First-principles data

When InGaLu₂O₆ in #12 is calculated with TM (remark: doubtful), the harmonic average of the effective mass of holes over crystal directions is 2.746 m0.

When KNaTa₂S₆ in #8 is calculated with DFT (PBEsol) (remark: doubtful: the gap is so narrow that the bands may be inverted), the harmonic average of the effective mass of holes over crystal directions is 0.621 m0.

When CsRbH₂Br₂Cl₂ in #5 is calculated with SCAN+rVV10 (remark: doubtful), the harmonic average of the effective mass of holes over crystal directions is 1.455 m0.

We ran DFT (PBEsol) on NaCuTiF₆ in #149 and found that its harmonic average of the effective mass of holes over crystal directions is 4.391 m0, its G_Hill is 22.20 GPa, its E_VRH is 60.09 GPa, its highest Γ-point phonon frequency of the simulation cell is 532.8 cm⁻¹, its median optical transition energy E_med is 1.519 eV and its Poisson's ratio from the Hill-averaged bulk and shear moduli is 0.353.

We ran MVS on NaAlSe2 in I-42d and found that its harmonic average of the effective mass of holes over crystal directions is 0.725 m0.

We ran DFT (PBEsol) on FrICl2 in R-3m and found that its harmonic average of the effective mass of holes over crystal directions is 1.391 m0, its G_Hill is 6.43 GPa, its E_VRH is 16.34 GPa, its elastic tensor component C11 is 20.73 GPa and its elastic tensor component C12 is 8.46 GPa.

We ran rVV10 on a two-dimensional crystal of ZrSSe in #31 (5-layer) and found that its harmonic average of the effective mass of holes over crystal directions is 0.228 m0.

We ran r2SCAN meta-GGA on CdMgHgZnS₄ in #5 and found that its harmonic average of the effective mass of holes over crystal directions is 0.413 m0 and its CdHg₂ZnS₄–CdMg₂ZnS₄ mixing energy (C2 endmembers as reference) is 3.698 meV per atom.

We ran DFT (PBEsol) on AlGa₄Sb₃Se₃ in #25 (remark: doubtful: the gap is so narrow that the bands may be inverted) and found that its harmonic average of the effective mass of holes over crystal directions is 0.227 m0.

When SnGe2N4 in Fd-3m is calculated with v2-sregTM, the harmonic average of the effective mass of holes over crystal directions is 0.897 m0.

When Ca₆SO₂Cl₆ in #162 is calculated with GAM, the harmonic average of the effective mass of holes over crystal directions is 1.709 m0.

When Sr₃SiS in #74 is calculated with vdW-DF, the harmonic average of the effective mass of holes over crystal directions is 1.387 m0.

We ran r2SCAN meta-GGA on Cd₃Zn₂SeTe₄ in #160 and found that its harmonic average of the effective mass of holes over crystal directions is 0.241 m0.

When Mg₂CdZn₂Te₅ in #119 is calculated with TM, the harmonic average of the effective mass of holes over crystal directions is 0.335 m0.

We ran r2SCAN meta-GGA on Li₂MgSnSe₂S₂ in #7 and found that its harmonic average of the effective mass of holes over crystal directions is 0.722 m0 and its Li₂MgSnS₄–Li₂MgSnSe₄ mixing energy (Pc endmembers as reference) is -0.427 meV per atom.

When Na2SnI2Cl2 in Cmmm is calculated with DFT-LDA, the harmonic average of the effective mass of holes over crystal directions is 0.501 m0 and the Na₂SnI₄–Na₂SnCl₄ mixing energy (Cmmm endmembers as reference) is 9.117 meV per atom.

We ran r2SCAN+rVV10 on NaAg₃ZrSe₄ in #215 and found that its harmonic average of the effective mass of holes over crystal directions is 0.639 m0.

We ran BLYP+D3 on NaMg₂AlSe₄ in #121 (remark: doubtful) and found that its harmonic average of the effective mass of holes over crystal directions is 1.671 m0.

We ran DFT-LDA on AgAlS2O8 in C2/m (remark: doubtful) and found that its harmonic average of the effective mass of holes over crystal directions is 3.383 m0.

When Cd6Se4TeS in C222 is calculated with r2SCAN meta-GGA, the harmonic average of the effective mass of holes over crystal directions is 0.260 m0, the G_Hill is 15.27 GPa, the E_VRH is 41.65 GPa, the Cd₃Se₂Te–Cd₃Se₂S mixing energy (I-4m2 endmembers as reference) is 1.942 meV per atom, the Poisson's ratio from the Hill-averaged bulk and shear moduli is 0.364 and the longitudinal wave speed cL in a polycrystal is 3.626 km s⁻¹.

When a two-dimensional crystal of Sn₂HfF₈ in #12 (2-layer) is calculated with HISS (remark: doubtful), the harmonic average of the effective mass of holes over crystal directions is 2.188 m0.

When Al₃GaS₄I₄ in #8 is calculated with HSE06+D3(BJ), the harmonic average of the effective mass of holes over crystal directions is 0.720 m0, the G_Hill is 14.14 GPa, the E_VRH is 34.82 GPa, the highest Γ-point phonon frequency of the simulation cell is 452.6 cm⁻¹, the GaSI–AlSI mixing energy (Pmn21 endmembers as reference) is 0.429 meV per atom and the Poisson's ratio from the Hill-averaged bulk and shear moduli is 0.231.

When ZnVO₃ in #2 is calculated with r2SCAN+rVV10 (remark: doubtful), the harmonic average of the effective mass of holes over crystal directions is 5.468 m0.

When Pb₄CdTeS₄ in #71 is calculated with LMBJ, the harmonic average of the effective mass of holes over crystal directions is 0.238 m0.

When a two-dimensional crystal of silicon monophosphide in #160 (2-layer) is calculated with r2SCAN meta-GGA, the harmonic average of the effective mass of holes over crystal directions is 3.861 m0.

We ran HSE06 hybrid DFT on K2I3Br in C2/m and found that its harmonic average of the effective mass of holes over crystal directions is 0.874 m0.

We ran DFT (PBEsol) on Sr6AlGa3As8 in P1 and found that its harmonic average of the effective mass of holes over crystal directions is 0.216 m0 and its Sr₃Ga₂As₄–Sr₃Al₂As₄ mixing energy (C2/c endmembers as reference) is 0.205 meV per atom.

When Al₃GaPAs₂Sb in #1 is calculated with DFT (PBEsol), the harmonic average of the effective mass of holes over crystal directions is 0.206 m0 and the Ga₄PAs₂Sb–Al₄PAs₂Sb mixing energy (I-4 endmembers as reference) is 2.946 meV per atom.

When TiGeTe₆ in #12 is calculated with rVV10 (remark: doubtful: the gap is so narrow that the bands may be inverted), the harmonic average of the effective mass of holes over crystal directions is 0.228 m0.

When Hf2ZrTi2S10 in C2/m is calculated with rev-vdW-DF2 (remark: doubtful: the gap is so narrow that the bands may be inverted), the harmonic average of the effective mass of holes over crystal directions is 0.580 m0.

When HfTeH₂ in #160 is calculated with LAK, the harmonic average of the effective mass of holes over crystal directions is 0.275 m0.

We ran DFT (PBEsol) on AuGaGeSe4 in C2 and found that its harmonic average of the effective mass of holes over crystal directions is 0.161 m0.